Task: estimate the r2SCAN-L result for Cr$_3$Si (space group No. 225) (-0.8% uniaxial deformation along [001]) (remark: doubtful).
Answer: net magnetization 0.50 Bohr magnetons per atom

Task: estimate the r2SCAN meta-GGA result for Pd$_2$NiSn (space group No. 225) (in the Pd$_2$AgSn lattice).
Answer: net magnetization 0.13 Bohr magnetons per atom

Q: What does HSE06 hybrid DFT give for MnHfBr$_6$ (space group No. 148)?
A: The net magnetization is 0.00 Bohr magnetons per atom.

Q: What does DFT-LDA give for VH$_4$O$_2$BrCl (space group No. 8) (remark: not the ground state)?
A: The net magnetization is 0.33 Bohr magnetons per atom.

Q: What does MS-PBEl give for Hf$_2$TiVN (space group No. 123) (in the Hf$_2$TiTaN lattice)?
A: The net magnetization is 0.00 Bohr magnetons per atom.

Q: What does HSE12s give for NdHI$_2$ (space group No. 194) (in the LaHI$_2$ lattice)?
A: The net magnetization is 0.75 Bohr magnetons per atom.

Task: estimate the HSEsol result for FeRh$_4$Ge$_3$ (space group No. 123).
Answer: net magnetization 0.53 Bohr magnetons per atom

Task: estimate the HSE06 hybrid DFT result for Ba$_2$IrNiO$_6$ (space group No. 225) ((001) plane strained biaxially by +2%) (remark: doubtful: two programs disagree under PBEsol).
Answer: net magnetization 0.50 Bohr magnetons per atom

Task: estimate the GGA-PBEsol result for FrRuCl$_4$F$_2$ (space group No. 2) (remark: not the ground state).
Answer: net magnetization 0.38 Bohr magnetons per atom

Task: estimate the r2SCAN+SOC result for Ca$_2$VO$_4$ (space group No. 139).
Answer: net magnetization 0.14 Bohr magnetons per atom

Task: estimate the r2SCAN+rVV10 result for AuNi2ZnN (space group P4/mmm, no. 123) (fixed MgNi2AuN cell).
Answer: net magnetization 0.00 Bohr magnetons per atom

Q: What does PBEsol+U give for EuCo$_2$Ge$_2$ (space group No. 139)?
A: The net magnetization is 1.42 Bohr magnetons per atom.

Task: estimate the r2SCAN meta-GGA result for HfTiMnRu (space group No. 99).
Answer: net magnetization 0.17 Bohr magnetons per atom

Task: estimate the r2SCAN+SOC result for FeAl (space group No. 74) (at 2 GPa).
Answer: net magnetization 1.08 Bohr magnetons per atom

Task: estimate the AM05 result for CoIr$_3$Pt$_8$ (space group No. 12).
Answer: net magnetization 0.28 Bohr magnetons per atom

Q: What does HSE06 hybrid DFT give for MoFe$_2$InN (space group No. 123) (remark: doubtful)?
A: The net magnetization is 0.88 Bohr magnetons per atom.

Q: What does r2SCAN+D3(BJ) give for SmYO2Br2 (space group Imma) (+0.5% biaxial strain in the (001) plane)?
A: The net magnetization is 0.83 Bohr magnetons per atom.

Task: estimate the SCAN result for YScCuNi (space group No. 216) (in the YScIrNi lattice).
Answer: net magnetization 0.00 Bohr magnetons per atom

Task: estimate the AM05 result for TiV$_2$MoSe$_6$ (space group No. 146) (remark: doubtful).
Answer: net magnetization 0.23 Bohr magnetons per atom

Q: What does MS-PBEl give for Mn$_3$Si (space group No. 221) (in the Mn$_3$Ge lattice)?
A: The net magnetization is 1.74 Bohr magnetons per atom.

Task: estimate the WC result for VRuAuZn (space group No. 216).
Answer: net magnetization 0.30 Bohr magnetons per atom

Q: What does r2SCAN+D3(BJ) give for Sc$_3$VO$_4$Cl$_4$ (space group No. 42)?
A: The net magnetization is 0.17 Bohr magnetons per atom.

Q: What does HSE06 hybrid DFT give for FeF$_4$ (space group No. 65) (+1.5% strain along the [100] axis, no transverse cell relaxation) (remark: not the ground state)?
A: The net magnetization is 0.00 Bohr magnetons per atom.

Q: What does BLYP+SOC give for Zr$_2$CrAu (space group No. 225) (in the Zr$_2$MoAu lattice)?
A: The net magnetization is 0.00 Bohr magnetons per atom.